Simulation summary

[RPBE] NiV₂ in Fm3̄m: formation energy from the elements = 0.49 eV per atom
[GGA-PBEsol] W₄MoN₅ in P6̄m2, -0.5% uniaxial strain along [0001]: mean atomic volume = 10.1 Å³/atom